Q: What does r²SCAN give for stannite-type AZTS?
A: The ΔEf is -0.48 eV per atom.

Q: What does r2SCAN+U+rVV10 give for W2MoO7 (P1)?
A: The ΔEf is -2.12 eV per atom.

Task: estimate the r²SCAN result for Ti2FeRh5B2 (P4/mbm).
Answer: ΔEf -0.65 eV per atom

Task: estimate the r²SCAN result for Zn2TiMoN4 (P6_3/mmc).
Answer: ΔEf -0.58 eV per atom